First-principles data

When a normal Si-Si bond in the near-interface region of SiO₂ on (001)-oriented Si (model 3) (1.6 Å into the Si from interface 1, total charge 0, reaction: Si-Si + H2S → Si-SH + H-Si) is calculated with HSE06 (remark: one path at one site in one model; an end point may not be fully relaxed; the products have a lower arrangement; not checked against measurements), the reaction energy (final less initial state) is 1.06 eV.

When substitutional S on the C site neighboring substitutional B on the Si site in 4H-silicon carbide in P6₃mc (4H polytype, charge 0, spin 1/2, on the hexagonal site of C and the hexagonal site of Si, about Cs symmetry, nucleus: B with 3 C at 1.69 Å and 1 S at 2.09 Å, part of the defect, 3.61 Å from the atom with the most spin) is calculated with r2SCAN on HSE06 geometries (remark: the cell is far too small for this state; sensitive to the k-mesh; in a test radical the isotropic part was over 25% off the all-electron value), the isotropic ¹¹B hyperfine coupling a is 0.18 MHz and the axial ¹¹B hyperfine coupling b (A∥ = a + 2b) is 0.13 MHz.